cubic LiNbRuSi (F-43m) | RPA@r²SCAN (remark: doubtful: it includes the strain energy of another functional's geometry) | enthalpy of formation -0.51 eV per atom
triclinic ordered ZrSe0.25S1.25Te0.5 (P1) | rVV10 | enthalpy of formation -1.43 eV per atom